Ti2ZrCN2 (I4mm, #107) by DFT-r2SCAN -> formation energy -1.7 eV per atom
LiCu2P2 (I4/mmm, #139) by SevenNet-l3i5 (machine-learned potential) -> formation energy -0.3 eV per atom
ordered TlBr0.75Cl0.25 (Pm-3m, #221) by DFT-PBEsol -> formation energy -0.9 eV per atom
Pr2O3 (P-3m1, #164) by SevenNet-l3i5 (machine-learned potential) -> formation energy -3.3 eV per atom; vs lab value: formation enthalpy -1820 kJ/mol (A-type (hexagonal), 298.15 K)